Computed values

1. MgGe₂ (space group R-3m): DFT (LDA) bulk modulus K 56 GPa
2. Sc3ZrAu2 (space group P4/mmm): MACE-MPA-0 (machine-learned potential) bulk modulus K 76 GPa
3. Be2GeSiBi4 (space group I-4): PET-OMat-S (machine-learned potential) bulk modulus K 45 GPa
4. Al₂Co (space group Fm-3m): vdW-DF3-opt1 bulk modulus K 124 GPa
5. Sb₂Te₃ (space group R-3c): PET-OMAD-S (machine-learned potential) (remark: doubtful: the cell is unstable against strain in DFT) bulk modulus K 37 GPa; vs experiment: Sb2Te3 (R-3m): bulk modulus = 44.8 GPa (single crystal)
6. TaYN₂O (space group P2₁/c): MACE-MPA-0 (machine-learned potential) bulk modulus K 179 GPa
7. In4C2SSe (space group I-4): SOGGA bulk modulus K 85 GPa
8. InNi₂PdSb (space group P3m1): DFT-HSE06 bulk modulus K 133 GPa
9. LaNiGaSi (space group Cmcm): MACE-MPA-0 (machine-learned potential) bulk modulus K 78 GPa
10. Pd₂Nb₃Ti₃ (space group R32): PET-OMat-S (machine-learned potential) bulk modulus K 152 GPa
11. InAg₂AuSc₄ (space group R-3m): DFT-HSE06 bulk modulus K 89 GPa
12. CdMgCs₄Si₂ (space group C2/m): DFT-r2SCAN bulk modulus K 14 GPa
13. SrGeF (space group R-3m): PBEsol+D3 bulk modulus K 62 GPa
14. Cu₅Ni₂ (space group C2/c): SevenNet-l3i5 (machine-learned potential) bulk modulus K 163 GPa
15. MnAgS₂ (space group P6₃/mmc): MACE-MPA-0 (machine-learned potential) bulk modulus K 42 GPa
16. CuZrP2 (space group P4/nmm): DFT-HSE06 bulk modulus K 141 GPa